{"compound": "ordered Ga1.5Al0.5O3", "space_group": "Cm, #8", "method": "DFT (LDA)", "average electron effective mass [m₀]": 0.27}